compound & space group & system & theory & remark & result \\
\hline
gaseous WCl2 & - & name: tungsten dichloride & binary-encounter-Bethe (BEB) theory on Hartree-Fock orbitals with an ωB97M-V threshold & not checked against measurements; Hartree-Fock's electronic state may differ from DFT's; a ground state's spin is unsure & total electron-impact ionization cross section at 70 eV 11.3 Å²; total electron-impact ionization cross section at 100 eV 10.8 Å²; total electron-impact ionization cross section at 200 eV 8.41 Å²; total electron-impact ionization cross section at 500 eV 4.86 Å²; total electron-impact ionization cross section at 1000 eV 2.93 Å² \\
Al(acac)(CH$_{3}$) on the Mo(111) surface & - & acac: acetylacetonate & rev-vdW-DF2 & - & shortest bond from adsorbate Al to surface Mo 2.63 Å; shortest bond from adsorbate C to surface Mo 2.19 Å; shortest bond from adsorbate O to surface Mo 2.17 Å; Al-C bond length within the adsorbate 2.12 Å; longest C-C bond length within the adsorbate 1.52 Å; Al-O bond length within the adsorbate 1.86 Å \\
CaF$_{2}$ (calcium fluoride) & Fm$\bar{3}$m & fluorite structure, (111)[11$\bar{2}$] shear, other stress components relaxed & r²SCAN & past the first instability in r2SCAN & strain energy (at 28% shear strain) 134.9 meV/atom \\
amorphous In-Ga-Zn oxide (In:Ga:Zn = 2:3:1) & - & O atom (bonded to 1 In, 2 Ga and 1 Zn; 3.48 Å from the defect) at an O vacancy holding two H (charge 0; as two H on metals; the missing O was bonded to 2 In, 1 Ga and 1 Zn; nearest metals In at 1.8 Å, Ga at 2.1 Å, Zn at 2.4 Å, In at 2.4 Å and In at 3.4 Å) & r²SCAN & such values missed their lab check; a learned potential made the glass & quadrupole coupling C_Q of ¹⁷O 4.19 MHz; field-gradient asymmetry η 0.69 \\
a-SiO$_{2}$ (4.1 OH/nm²) & - & reaction O-H* + MoO2Cl2 → O-MoO2Cl* + HCl at a full inhibitor layer of 1,3-dimethylimidazol-2-ylidene (bound by IMe + H* → C5H9N2*; 0.7 per nm²), lateral cell area 1.45 nm², under 10 Pa of gas & transition-state theory on r2SCAN+rVV10 & not checked against measurements; one patch of a glass that a learned potential made; the slab has a lower form; with estimated vibrations & Arrhenius activation energy of the reaction from the adsorbed state (400 °C) 1.27 eV; log10 of the prefactor of the reaction from the adsorbed state in s⁻¹ (400 °C) 13.2; log10 of the rate constant of the reaction from the adsorbed state in s⁻¹ (400 °C) 3.7; log10 of the reverse rate constant in s⁻¹ (400 °C) 12.2; log10 of the reaction probability per collision (400 °C) -2.7 \\
Br–Hg pair (neutral atoms, isolated) & - & lowest-energy electronic solution found & scalar-relativistic r2SCAN & - & highest occupied orbital energy (0.8 Å apart) -2.30 eV; highest occupied orbital energy (0.9 Å apart) -2.49 eV; highest occupied orbital energy (1 Å apart) -2.78 eV; highest occupied orbital energy (1.1 Å apart) -3.11 eV; highest occupied orbital energy (1.2 Å apart) -3.43 eV; highest occupied orbital energy (1.3 Å apart) -3.71 eV \\
gaseous CrH⁻ & - & quintet, anion of: chromium monohydride & ωB97X-D3(BJ) & a ground state's spin is unsure & zero-point energy 0.086 eV; harmonic wavenumber 1386 cm-1 \\
ring-opening step cyclo[C(CHC)CHCHCHCH]* -> CHCHC(CHC)CHCH* on the Co(0001) surface & - & - & rev-vdW-DF2 & this method missed its lab check & activation barrier from the adsorbed reactant 0.84 eV \\
H out-diffusion at the Cu(111) surface & - & from the preferred subsurface site in the top 2.15 Å to the preferred adsorption site, at 2.0 H atoms per nm² & r2SCAN+rVV10 on rescaled rev-vdW-DF2 geometries & - & overall barrier (without zero-point energy) 0.05 eV \\
diamond cubic Si & Fd-3m & Ta on Si's site, charge -1, 2 unpaired electrons & GGA-PBEsol & from a small supercell, whose images affect the defect strongly & distance from Ta to Si (the 4 nearest Si) 2.47 Å; stretching force constant between Ta and Si (the 4 nearest Si) 10.2 eV/Å² \\
gaseous MoCpF2 & - & name: (cyclopentadienyl)difluoromolybdenum & ωB97M-V without VV10//ωB97X-D3(BJ) & a ground state's spin is unsure & dipole moment 5.81 D \\
Cu in fcc Al (at the Σ7 (321)[$\bar{1}$11] STGB) & - & solute coverage of 0.84 nm⁻² & RPBE & the same calculation in r2SCAN missed its lab check & segregation energy from its most stable site in bulk Al (negative if bound) (most stable site) -0.35 eV \\